Calculated properties

Q: What does ωB97M-V//PBE0-D3(BJ) give for the gas-phase reaction Ba(thd)2 → Ba(thd) + thd (thd: 2,2,6,6-tetramethyl-3,5-heptanedionato) (remark: not checked against measurements)?
A: The bond dissociation enthalpy (BDE) at 298 K is 487.6 kJ/mol, the ΔrG (298 K, 1 bar) is 425 kJ/mol, the ΔrG (500 K, 1 bar) is 378 kJ/mol and the ΔrG (700 K, 1 bar) is 331 kJ/mol.

Q: What does PW6B95-D3(BJ)//ωB97X-D3(BJ) give for the gas-phase addition MoOCl3 + NH3 → Mo(NH2)(OH)Cl3 (remark: not checked against measurements)?
A: The enthalpy barrier at 298 K with respect to the free reactants on the doublet potential energy surface is 97.5 kJ/mol.

Q: What does ωB97M-V/SMD//B3LYP-D4 give for the second transition state in the aqueous cleavage of the Si-O bond of SiF3-OB(OH)2 (a cluster model of borosilicate glass) by water (helped by H3PO4) (3 further explicit waters, etchant at 1 mol/L, associative path; at this point: H transfer)?
A: The Si-O Wiberg bond order (bond to the leaving group) is 0.66, the net atomic charge of the silicon centre from intrinsic atomic orbitals is 2.03 e and the IAO partial charge of the leaving oxygen atom is -0.88 e.

Q: What does ωB97M-V/SMD//B3LYP-D4 give for the second transition state in the aqueous cleavage of the Si-Si bond of SiH2(OH)-Si(SiH3)(GeH3)2 (a cluster model of SiGe) by HF (3 further explicit waters, etchant at 1 mol/L, associative path; at this point: Si-Si breaks)?
A: The WBI of the Si–Si bond to the leaving group is 0.10, the net atomic charge of the silicon centre from intrinsic atomic orbitals is 1.42 e and the IAO partial charge of the leaving silicon atom is -0.44 e.

Q: What does r²SCAN give for a substitutional Pt impurity in hexagonal close-packed Ru (remark: the same calculation in PBEsol missed its lab check)?
A: The relaxation volume is 1.6 Å^3, the slope of the defect formation energy versus biaxial strain in the (001) plane (tensile positive) is -38 meV/% and the strain derivative of the defect formation energy under uniaxial tension along [100] is -14 meV/%.

Q: What does ωB97M-V//ωB97X-D3(BJ) give for gaseous Ir(OMe)3 (name: trimethoxoiridium)?
A: The ground state multiplicity M is 1.

Task: estimate the rev-vdW-DF2 result for Ge_ads on free-standing monolayer puckered GeSe (remark: the same atoms are lower as another defect; not checked against measurements).
Answer: formation energy when neutral (from diamond-structure Ge) 1.61 eV, ΔEf, neutral charge state, Ge-rich conditions 1.61 eV and ΔEf, neutral charge state, Se-rich conditions 1.90 eV

Q: What does PBEsol ΔSCF on r2SCAN+rVV10 geometries give for a surface Ga atom (bonded to 3 O, and to N of the adsorbate; 1.9 Å below the adsorbate-free surface's top heavy atom) beside reacted Ti(NMe2)4 (split into C6H18N3Ti (on O and Zn) and C2H6N (on Ga)) on bare amorphous InGaZnO4 (coverage 0.86 per nm²) (remark: its lab check passed, but had no case like this; one small patch, and a learned potential made the glass; its calibration, in a metal, may not carry over; other products may be lower)?
A: The Ga 2p3/2 XPS binding energy referred to the vacuum level of the surface before adsorption and calibrated to a single measured peak is 1122.54 eV.

Task: estimate the r²SCAN result for an O atom (bonded to 3 In and 1 Ga; 2.96 Å from the defect) at an O vacancy (charge +2; the missing O was bonded to 3 In; nearest metals In at 2.3 Å, In at 2.5 Å, In at 2.6 Å, In at 2.6 Å and Ga at 3.5 Å) in In-Ga-O in the amorphous phase (In:Ga at. ratio 3:1) (remark: such values missed their lab check; a learned potential made the glass).
Answer: ¹⁷O quadrupole coupling constant (C_Q) -2.23 MHz and quadrupole asymmetry parameter η 0.45

Task: estimate the LDA result for monoclinic (P21/c) Hf0.5Zr0.5O2 with Mg on 3.12% of the cation sites and compensating vacancies on 1.56% of the O sites (clamped to the polar phase's (111) plane at +2% biaxial strain, in its own lowest orientation, one quasi-random Zr16Hf15MgO63 cell) (remark: not checked against measurements).
Answer: relative energy with respect to the ferroelectric Pca2_1 film -13.2 meV per formula unit

Task: estimate the ωB97M-V/SMD//B3LYP-D4 result for the first transition state in the aqueous oxidation of the Ga-As bond of Ga(OH)2(H2O)-AsH2 (a cluster model of GaAs) by H2O2 (no further explicit waters, etchant at 1 mol/L, multistep oxidation; at this point: Ga-O forms, Ga-O breaks and H transfer).
Answer: Ga-As Wiberg bond order (bond to the leaving group) 0.98, net atomic charge of the gallium centre from intrinsic atomic orbitals 1.05 e, IAO partial charge of the leaving arsenic atom -0.10 e and Wiberg bond order (WBO) of the forming gallium–oxygen bond 0.26

Q: What does optB88-vdW//rev-vdW-DF2 give for CH3N adsorbed on Si-terminated ZrSi2(021) (axes c < a < b) (remark: the same calculation in rev-vdW-DF2 missed its lab check)?
A: The formation energy E_f with respect to gaseous CH4, NH3 and H2 is -0.24 eV.

Q: What does RPBE//r2SCAN+rVV10 give for the etch step (*N)3Si(NH2) + HF(g) + NH3(g) → (*N)2SiF(NH2) + *NH + NH3(g) (HF breaking the Si-N back bond, with NH3 as the proton's relay) on amorphous Si3N4 with NH2 and NH surface densities of 4.3 and 4.3 nm⁻² (at the Si that starts bonded to N at 1.72, N at 1.75, N at 1.77 and N at 1.77 Å, whose 1.77 Å bond breaks, 1.16 nm² cell) (remark: not checked against measurements; its edge-sharing tetrahedra may be unusually reactive; one patch of a glass that a learned potential made; one site of one small amorphous model; the surface is metastable, as it has a lower form)?
A: The ΔE_rxn with reactants and products at infinite separation is -0.61 eV, the reaction energy before product desorption (relative to isolated reactants) is -0.65 eV and the desorption energy of the gas-phase product is 0.04 eV.

Task: estimate the PBEsol on r2SCAN geometries result for the inclusion of four hexagonally stacked layers on (111) in GaAs [F-43m] (both faces together).
Answer: change in electron potential energy across the fault in the direction of the cation face -0.005 eV

Task: estimate the r2SCAN+rVV10 result for the reaction SiMe2(nBu)(NMe2) → C8H20NSi* + H* (by C-H scission; SiMe2(nBu)(NMe2) = butyl(dimethylamino)dimethylsilane) on clean molybdenum (110) surface (1.12 nm² cell) (remark: this method missed its lab check on barriers; crowded by its periodic images).
Answer: activation energy Ea referenced to the adsorbed state 0.44 eV and ETS − E(separated reactants) -1.22 eV

Task: estimate the RPBE ΔSCF on r2SCAN+rVV10 geometries result for a surface Si atom (bonded to 4 Ni and Si, and to Cl of the adsorbate; 0.1 Å above the adsorbate-free surface's top heavy atom) beside reacted SiH3Cl (split into SiH3 (on Ni and Si) and Cl (on Si)) on clean (010)-oriented NiSi surface (Pnma convention, b shorter than a and c) (coverage 0.89 per nm²) (remark: its lab check passed, but had no case like this; the thin slab distorts; the surface is metastable, as it has a lower form; other products may be lower).
Answer: binding energy Eb of the silicon 2p3/2 level with respect to the Fermi energy after calibration to one experimental line 99.92 eV and Si 2p3/2 binding energy shift relative to the substrate peak 0.25 eV

Q: What does r2SCAN-D4//ωB97X-D3(BJ) give for the gas-phase dissociation TiCp(NH2)2 → Ti(NH2)2 + Cp (remark: not checked against measurements)?
A: The BDE at 0 K is 4.10 eV.

Task: estimate the transition-state theory on HSE06-D3(BJ)//r2SCAN+rVV10 result for tricarbonyl(2,3-dimethylbutadiene)ruthenium adsorbed on a full inhibitor layer of (dimethylamino)trimethylsilane (bound by SiMe3(NMe2) + H* → SiC3H9* + C2H7N; 2.8 per nm²), less one molecule per cell, on amorphous SiO2 with 4.1 OH per nm² (1.45 nm² cell, gas at 10 Pa) (remark: not checked against measurements; one patch of a glass that a learned potential made; the slab has a lower form; with estimated vibrations).
Answer: log10 of the equilibrium site occupancy (fraction of sites) by the intact molecule at 250 °C, neglecting reactions -8.6

Q: What does harmonic transition-state theory on optB88-vdW//rev-vdW-DF2 give for the elementary step *BN → *B + *N on Rh(211) (remark: the same calculation in rev-vdW-DF2 missed its lab check on barriers)?
A: The log10(k1/s⁻¹), forward step, T = 200 °C is -0.7, the log10(k1/s⁻¹), forward step, T = 300 °C is 1.7, the log10(k1/s⁻¹), forward step, T = 400 °C is 3.3 and the base-10 logarithm of the per-site reverse rate constant in s⁻¹ at 300 °C and unit coverages is 2.8.

Q: What does r2SCAN-D4//ωB97X-D3(BJ) give for the gas-phase dissociative ionization e⁻ + InMeF2 → InF2⁺ + CH3 + 2 e⁻ (remark: not checked against measurements)?
A: The minimum energy thermochemically required for the reaction at 0 K is 11.53 eV.

Q: What does ωB97M-V//PBE0-D3(BJ) give for the gas-phase reaction CH3CH(CH3)NCHCHNH → CH3CHCH3 + NHCHCHN (remark: not checked against measurements)?
A: The 298 K enthalpy of reaction is 321.5 kJ/mol.

Task: estimate the HSE06 result for a Ge dangling bond backed by two Si and one Ge near the interface of SiO2 on relaxed Si0.5Ge0.5(001) (0.9 Å into the Si0.5Ge0.5 from interface 1, total charge +1, reaction: Ge-H + H in a bond of the channel → bare Ge + H2) (remark: one path at one site in one model; this method missed its lab check).
Answer: forward activation energy 1.09 eV, reverse activation energy 0.39 eV and ΔE_rxn 0.70 eV

Q: What does LC-ωPBE-D3(BJ)/SMD//B3LYP-D4 with no outer waters and a literature proton hydration energy give for the acid dissociation [SnF2(OH)2(H2O)2] ⇌ [SnF2(OH)3(H2O)]⁻ + H⁺ in water (remark: the same calculation in ωB97M-V/SMD missed its lab check; the method's mean absolute error on like measurements is 4.1 log units)?
A: The pK_a at 25 °C is 3.9.

Task: estimate the HSE06 + Boltzmann transport with a constant relaxation time result for Ga6PdLa [P4/mmm] (r2SCAN structure) (remark: the same calculation in r2SCAN missed its lab check on Hall coefficients for a constant mean free path; so anisotropic that a polycrystal's value can lie far from the mean).
Answer: ordinary low-field Hall coefficient RH for B ∥ a at 295 K (negative for electrons) 3.77 ×10⁻¹⁰ m³/C, 295 K low-field ordinary Hall coefficient (B along c, electrons negative, holes positive) 2.30 ×10⁻¹⁰ m³/C and ordinary ⟨RH⟩ (295 K, B → 0, orientation average) 3.28 ×10⁻¹⁰ m³/C